Computed values

- NaScN2I2 (P4/mbm, No. 127): PET-OMat-S (machine-learned potential) (remark: without LO-TO splitting) highest Γ-point phonon frequency 1826 cm^-1
- In5GaSb6 (Pm, No. 6), -1.2% uniaxial strain along [010]: GGA-PBEsol maximum distance from In to its first-shell neighbors 2.850 Å, mean transverse strain ε_trans 0.420 %